Compound; Symmetry; Theory; Result
SiSe2; I-42d; r²SCAN+rVV10; "hole mass (in the ab plane) 1.0 m_e; hole mass (along c) 1.2 m_e"
InAl4S7; Pmn2_1, orthorhombic; DFT-r2SCAN; "hole mass (along a) 7.6 m_e; hole mass (along c) 9.9 m_e"
K3Tm3NpS8; R-3m, rhombohedral; r²SCAN+rVV10; hole mass (in the ab plane) 6.4 m_e
CsCo(SeO4)2; P-1, triclinic; r²SCAN+U; "hole mass (at 9° from b) 4.2 m_e; hole mass (at 7° from [101]) 9.2 m_e; hole mass (at 30° from the normal to the bc plane) 10 m_e"
Ca2SnS4; Ama2, orthorhombic; r²SCAN+rVV10; "hole mass (along b) 1.0 m_e; hole mass (along a) 1.1 m_e; hole mass (along c) 3.7 m_e"
Li5Ni3Sn2O10; P-1; r²SCAN+U; "hole mass (at 10° from [101]) 2.0 m_e; hole mass (at 16° from the normal to the ac plane) 3.0 m_e; hole mass (at 24° from [10−1]) 5.9 m_e"
C7H6N2O3; P2_1/c, monoclinic; r²SCAN+rVV10; "hole mass (along a) 2.0 m_e; hole mass (along b) 13 m_e; hole mass (normal to the ab plane) 16 m_e"
RbKAs3; Fmmm, orthorhombic; r²SCAN+rVV10; "hole mass (along b) 0.39 m_e; hole mass (along a) 0.45 m_e; hole mass (along c) 1.4 m_e"
La2GeO4(CO3); P-1, triclinic; DFT-r2SCAN; "hole mass (at 19° from [111]) 1.9 m_e; hole mass (at 8° from [1−10]) 5.5 m_e; hole mass (at 20° from c) 9.8 m_e"
WMoTeSe3; P3m1, trigonal; r²SCAN+rVV10; hole mass (in the ab plane) 0.63 m_e
InCrSn2Cl8; P-1; r²SCAN+U+rVV10; "hole mass (at 22° from the normal to the ab plane) 0.69 m_e; hole mass (at 28° from [110]) 8.0 m_e; hole mass (at 19° from a) 21 m_e"
CsPuO4; P2_1/c, monoclinic; DFT-r2SCAN; "hole mass (at 5° from a) 4.4 m_e; hole mass (along b) 9.6 m_e; hole mass (at 5° from the normal to the ab plane) 10 m_e"
RbPdAlF6; Pnma, orthorhombic; DFT-r2SCAN; hole mass (along a) 2.2 m_e
K3CuMg2Cl9; C2/m, monoclinic; DFT-r2SCAN; hole mass (along b) 0.94 m_e
C12H14O6; P21/c; r²SCAN+rVV10; hole mass (at 3° from a) 22 m_e
BiCo(PO4)2; P-3m1, trigonal; r²SCAN+U; "hole mass (in the ab plane) 3.4 m_e; hole mass (along c) 4.0 m_e"